DFT-PBEsol gives intermetallic Ti3Ru4Cu [#47] a bulk modulus of 234 GPa.
SevenNet-l3i5 (machine-learned potential) predicts that Mg3ZnTi2O8 (magnesium zinc titanium oxide) [#166] has a bulk modulus of 149 GPa.
DFT-PBEsol predicts that Cd5HgZn2Te8 [P3m1] has a bulk modulus of 43 GPa.
PET-OMat-S (machine-learned potential) predicts that Sr2AlGa3S4Se4 [Pm] has a bulk modulus of 32 GPa.
DFT-HSE06 predicts that OsSi2 (osmium silicide) [#123] has a bulk modulus of 212 GPa.
DFT-PBEsol predicts that Ti3Ta6Mo2W [Immm] has a bulk modulus of 194 GPa.
DFT-PBEsol gives YAgS2 (yttrium silver sulfide) [#25] a bulk modulus of 68 GPa.
PET-MAD-S 1.6 (machine-learned potential) predicts that intermetallic Ba3SrCa4Sn4 [#6] has a bulk modulus of 30 GPa.
vdW-DF2 predicts that CsRbNa2S2 (cesium rubidium sodium sulfide) [#99] has a bulk modulus of 22 GPa.
MACE-MPA-0 (machine-learned potential) gives intermetallic LiYAuGa [#216] a bulk modulus of 83 GPa.
DFT-PBEsol predicts that BaNiRhP2 [I-4m2] has a bulk modulus of 83 GPa.
DFT-PBEsol predicts that Na3ReO4 (sodium rhenium oxide) [#121] has a bulk modulus of 45 GPa.
PET-OMAD-S (machine-learned potential) predicts that Be8SeO7 [#156] has a bulk modulus of 178 GPa.
DFT-PBEsol predicts that MgGeO3 ilmenite has a bulk modulus of 178 GPa. In the lab, it shows a bulk modulus of 195 GPa (ilmenite, powder, isothermal, diamond anvil cell XRD).
DFT-r2SCAN gives TaZrN [P4/nmm] a bulk modulus of 204 GPa.
PET-MAD-S 1.6 (machine-learned potential) gives RbLi2P (rubidium lithium phosphide) [#166] a bulk modulus of 23 GPa.